DFT results

compound	space group	theory	result	expt.
MoO3	Pc	r²SCAN+rVV10 shifted to the HSE06 gap	RI (long-wavelength limit) 2.42; high-frequency dielectric constant 5.86; 589 nm refractive index 2.56; birefringence in the long-wavelength limit 0.339; 589 nm birefringence 0.422; energy at which direct absorption first reaches 1 per micrometre 3.38 eV	MoO3 (Pnma): refractive index 2.3, electronic permittivity 5.7
HfTeS4	C2/m	r²SCAN+rVV10 shifted to the HSE06 gap	RI (long-wavelength limit) 3.39; high-frequency dielectric constant 11.5; 589 nm refractive index 4.60; birefringence in the long-wavelength limit 0.895; 589 nm birefringence 2.300; energy at which direct absorption first reaches 1 per micrometre 1.63 eV	-
BaSb2Se4	P21/c	r²SCAN+rVV10 shifted to the HSE06 gap	RI (long-wavelength limit) 3.16; high-frequency dielectric constant 10.0; 589 nm refractive index 4.10; birefringence in the long-wavelength limit 0.455; 589 nm birefringence 1.313; energy at which direct absorption first reaches 1 per micrometre 1.90 eV	-
C32H32Br2N4Pd	P-1	r²SCAN+rVV10 shifted to the HSE06 gap	RI (long-wavelength limit) 1.77; high-frequency dielectric constant 3.14; 589 nm refractive index 1.82; birefringence in the long-wavelength limit 0.173; 589 nm birefringence 0.193; Vd 22	-
AgBS2O8	P4/ncc	r²SCAN shifted to the HSE06 gap	RI (long-wavelength limit) 1.67; high-frequency dielectric constant 2.77; 589 nm refractive index 1.68; birefringence in the long-wavelength limit 0.020; 589 nm birefringence 0.020; Vd 79	-
NaLiH2	R-3m	r²SCAN shifted to the HSE06 gap	RI (long-wavelength limit) 1.74; high-frequency dielectric constant 3.04; 589 nm refractive index 1.80; birefringence in the long-wavelength limit 0.014; 589 nm birefringence 0.017; Vd 20	-
Na3Tl(PO4)2	C2/m	r²SCAN shifted to the HSE06 gap	RI (long-wavelength limit) 1.71; high-frequency dielectric constant 2.91; 589 nm refractive index 1.74; birefringence in the long-wavelength limit 0.058; 589 nm birefringence 0.069; Vd 32	-
Nb3SeBr4Cl3	P3m1	r²SCAN+rVV10 shifted to the HSE06 gap	RI (long-wavelength limit) 2.58; high-frequency dielectric constant 6.68; 589 nm refractive index 2.45; birefringence in the long-wavelength limit 0.388; 589 nm birefringence 0.181; energy at which direct absorption first reaches 1 per micrometre 1.65 eV	-